Calculated properties

Calculations on interstitial H in amorphous In-Si-Zn oxide (In:Si:Zn = 3:1:2) with HSE06 (relaxed in HSE06) (remark: a learned potential made the glass; the activation energy is too high, to judge by measurements on In-Ga-Zn oxides) yield a σ(E$_m$) for long-range migration from the deepest site, over samples, q = +1 of 0.12 eV.